DFT results

NbRh (Pm-3m), on the lattice of MnRh
functional: HSE
average DOS within approximately ±0.2 eV of the Fermi level: 1.252 states/eV per atom
⟨v_F⟩: 5.303 10⁵ m/s

In3WTe2 (indium tungsten telluride) (I4/mmm)
functional: r²SCAN
average DOS within approximately ±0.2 eV of the Fermi level: 0.606 states/eV per atom

Ba-Mg-Ag-Al compound BaMgAg2Al2 (P-3m1)
functional: HSE
average DOS within approximately ±0.2 eV of the Fermi level: 0.392 states/eV per atom

BaMg2InGa (I4mm)
functional: r2SCAN+D3(BJ)-ATM
average DOS within approximately ±0.2 eV of the Fermi level: 0.455 states/eV per atom

Au2CuAsS4 (I-42m)
functional: GGA-PBEsol
average DOS within approximately ±0.2 eV of the Fermi level: 0.401 states/eV per atom

Sr2Zn3Al4Si (strontium zinc aluminum silicide) (P-4m2)
functional: GGA-PBEsol
average DOS within approximately ±0.2 eV of the Fermi level: 0.298 states/eV per atom

NiPtGe2Si2 (R-3m)
functional: r2SCAN+SOC
average DOS within approximately ±0.2 eV of the Fermi level: 0.315 states/eV per atom

V3Ge2Sn (Imm2)
functional: revTPSS
remark: doubtful
average DOS within approximately ±0.2 eV of the Fermi level: 0.956 states/eV per atom
spin polarisation in the vicinity of the Fermi level: 3.05 %
largest local spin magnetic moment μ_spin: 1.897 μ_B

FeCr2S4 (C2/m), at 6 GPa
functional: GGA-PBEsol
average DOS within approximately ±0.2 eV of the Fermi level: 0.594 states/eV per atom

Nb-Ir-Pt compound Nb3IrPt2 (P4/mmm)
functional: HSE
average DOS within approximately ±0.2 eV of the Fermi level: 0.513 states/eV per atom

B2 NiMn (Pm-3m), -0.8% uniaxial strain along [110]
functional: GGA-PBEsol
average DOS within approximately ±0.2 eV of the Fermi level: 0.778 states/eV per atom
⟨v_F⟩: 3.265 10⁵ m/s
spin polarisation in the vicinity of the Fermi level: -63.43 %
largest local spin magnetic moment μ_spin: 3.422 μ_B
strain-induced change in total energy: -0.113 meV per atom
longitudinal stress in uniaxial tension (+) or compression (−): -0.415 GPa

MgHfNiZn (F-43m)
functional: LDA
average DOS within approximately ±0.2 eV of the Fermi level: 0.522 states/eV per atom
⟨v_F⟩: 4.009 10⁵ m/s
isotropic shear modulus μ (Hill approximation): 56.57 GPa
isotropic Young's modulus in the Voigt–Reuss–Hill (VRH) scheme: 147.9 GPa
second-order elastic constant C11: 175.2 GPa
second-order elastic constant C12: 104.7 GPa

LiTiCu4 (F-43m)
functional: r²SCAN
average DOS within approximately ±0.2 eV of the Fermi level: 0.715 states/eV per atom

InB3N3As (P3m1)
functional: BEEF-vdW
average DOS within approximately ±0.2 eV of the Fermi level: 0.175 states/eV per atom

Au-Al compound AuAl (P213), in the PdAl lattice
functional: rSCAN
average DOS within approximately ±0.2 eV of the Fermi level: 0.174 states/eV per atom

Y-Zn-Al compound Y2ZnAl3 (P3m1)
functional: GGA-PBEsol
average DOS within approximately ±0.2 eV of the Fermi level: 0.430 states/eV per atom
isotropic shear modulus μ (Hill approximation): 62.02 GPa
isotropic Young's modulus in the Voigt–Reuss–Hill (VRH) scheme: 147.4 GPa
second-order elastic constant C11: 168.1 GPa
second-order elastic constant C12: 42.16 GPa
second-order elastic constant C13: 47.23 GPa